Computed values

Within r2SCAN+rVV10, a free-standing (-111) film of 5 cation layers cut from monoclinic (P21/c) HfO2 (at +3% biaxial strain, bare) (remark: not checked against measurements) is found to have an avg. bond length of surface O (CN = 2) of 1.98 Å, an average Bader charge of surface O_2c of -1.22 e, an avg. bond length of surface O (CN = 3) of 2.18 Å, an average Bader charge of surface O_3c of -1.34 e, an avg. bond length of surface O (CN = 4) of 2.22 Å and an average Bader charge of surface O_4c of -1.35 e. Within HSE06 on r2SCAN geometries, a Ga atom (bonded to 5 O; 3.86 Å from the defect) at an O vacancy holding two H (charge +2; as one H on metal and a hydroxyl; the missing O was bonded to 1 In, 1 Ga and 1 Zn; nearest metals Ga at 1.8 Å, In at 2.4 Å, Zn at 2.5 Å, Zn at 3.0 Å and Ga at 3.6 Å) in amorphous InGaZnO4 (remark: such values missed their lab check; a learned potential made the glass) is found to have a nuclear quadrupole coupling constant C_Q of ⁷¹Ga of -16.9 MHz.